stannite Cu2GeS4Zn (space group I-42m), gallium atom occupying a germanium lattice site (Ga_Ge), 1 of 5 replaced by BEEF-vdW => substitution energy E_sub -0.8 eV
CoSn4 (space group I41/acd), (001) surface, 11.5 Å film by DFT-PBEsol (remark: doubtful) => mean density of states in a window of roughly ±0.2 eV centred on EF 0.580 states/eV per atom
chalcopyrite CuInS2 (space group I-42d), Ta substituting for In, 1 in 8 by DFT-PBEsol => substitution energy E_sub 1.1 eV
As2GaK2Li (space group Cmce), lead atom occupying a gallium lattice site (Pb_Ga), 1 of 4 replaced by r²SCANh (remark: doubtful) => theoretical maximum gap around the Fermi energy 0.458 eV, theoretical HOMO-LUMO energy gap ΔEHL 0.458 eV
In4Rh3(0001) (space group R-3m), 14.5 Å thick by DFT-PBEsol => theoretical energy band gap 0.0 eV
Sb2Se4V (space group P-1) by DFT-HSE06 => mean density of states in a window of roughly ±0.4 eV centred on EF 0.008 states/eV per atom, largest atomic spin magnetic moment 2.694 μB
VPd6Cu5 (space group C2/m), Pt substituting for Cu (site 3 of 3), 1 in 15 by HSEsol => mean density of states in a window of roughly ±0.4 eV centred on EF 0.371 states/eV per atom
CaAg2GeF8 (space group Cmmm), (010) surface, 11.4 Å film by DFT-HSE06 => surface energy σ 0.1 J/m^2
MgS (space group Pmmn) by rev-vdW-DF2 => theoretical maximum gap around the Fermi energy 3.255 eV, theoretical HOMO-LUMO energy gap ΔEHL 3.255 eV
CoRuSc2 (space group P4/mmm) by DFT-HSE06 => theoretical energy band gap 0.0 eV
Al2InSb3 (space group Pm), neutral antimony antisite on the indium site (Sb_In) (site 2 of 2), 48-atom cell, chemical potentials of the pure elements by r²SCAN+D3(BJ)-ATM (remark: doubtful: it includes the strain energy of another functional's geometry) => defect formation energy 1.8 eV
Ca2O6SiSn (space group C2/m) by MACE-MPA-0 (machine-learned potential) => bulk modulus B0 151 GPa
Ga2PtRh3 (space group P2/m), neutral rhodium antisite on the gallium site (Rh_Ga), calculated in a cell of 24 atoms by DFT-HSE06 => mean density of states in a window of roughly ±0.4 eV centred on EF 0.576 states/eV per atom
HfO10Y4Zr (space group P-1), nitrogen atom occupying an oxygen lattice site (N_O) (site 4 of 5), 1 of 20 replaced by DFT-PBEsol => total magnetic moment per cell 1 μB, largest atomic spin magnetic moment 0.657 μB
EuO2Rb (space group R-3m), neutral europium vacancy (V_Eu), 28-atom cell, chemical potentials of the pure elements by DFT-r2SCAN (remark: doubtful: it includes the strain energy of another functional's geometry) => defect formation energy 9.6 eV
Ga5RhZr3(10-10) (space group P-62m), 17.2 Å thick by DFT-HSE06 => mean density of states in a window of roughly ±0.2 eV centred on EF 0.234 states/eV per atom
TiPd (space group P4/mmm) by r²SCAN+rVV10 => mean density of states in a window of roughly ±0.2 eV centred on EF 1.091 states/eV per atom, average Fermi velocity 3.926 10⁵ m/s
stannite Cu2HgSe4Sn (space group I-42m), ruthenium atom occupying a copper lattice site (Ru_Cu), 1 of 8 replaced by r²SCAN+rVV10 (remark: doubtful: it includes the strain energy of another functional's geometry) => substitution energy E_sub 2.3 eV
Pt2Si3(10-10) (space group P6_3/mmc), 6.8 Å thick by SG4 => WF 4.7 eV
AsP (space group P3m1), sheet, 1-layer slab by HSE06+D3(BJ) (remark: doubtful) => EA 4.0 eV
Al3Sc3Si2Zn(10-10) (space group P-62m), 11.6 Å thick by DFT-PBEsol => WF 3.4 eV
Hf4PdRh(100) (space group Cmmm), 4.6 Å thick by DFT-r2SCAN => mean density of states in a window of roughly ±0.2 eV centred on EF 0.947 states/eV per atom
Ge4Ta2Ti3Zr (space group Amm2) by DFT-PBEsol => bulk modulus B0 162 GPa
Ga2HfY2(100) (space group P4/mbm), 10.9 Å thick by HSE12s => mean density of states in a window of roughly ±0.2 eV centred on EF 0.831 states/eV per atom
MoSSe3W (space group P-6m2), neutral selenium vacancy (V_Se) (site 3 of 3), 36-atom cell, chemical potentials of the pure elements by rVV10 => defect formation energy 2.6 eV
Ge2TiZr2 (space group P4/mbm) by DFT-r2SCAN => cell length a 6.972 angstrom, lattice constant c 3.796 angstrom, density ρ 6.759 g/cm3, average nearest-neighbour interatomic distance 2.673 angstrom, average distance between Zr and its 6 nearest neighbours 2.807 angstrom
MoGe (space group P213) by LAK => mean density of states in a window of roughly ±0.4 eV centred on EF 0.642 states/eV per atom
In3Se4, neutral indium vacancy (V_In) (6-fold site) in a sheet, calculated in a cell of 28 atoms by r²SCAN+SOC => mean density of states in a window of roughly ±0.4 eV centred on EF 0.074 states/eV per atom
KNCO (space group R3m), (11-20) surface, 6.2 Å film by BLYP => EA 0.7 eV
IrPdSi (space group F-43m), neutral interstitial hydrogen atom (H_i), 48-atom cell, chemical potentials of the pure elements by r²SCAN+D3(BJ) => defect formation energy 0.5 eV
LaRu2GeSi (space group I4mm), neutral Ge-on-Si antisite, 25-atom cell by HSE12 => mean density of states in a window of roughly ±0.4 eV centred on EF 0.316 states/eV per atom
wurtz-stannite Cu2S4SiZn, gallium atom occupying a copper lattice site (Ga_Cu), 1 of 8 replaced by r²SCAN+D3(BJ)+SOC (remark: doubtful: it includes the strain energy of another functional's geometry) => substitution energy E_sub 1.7 eV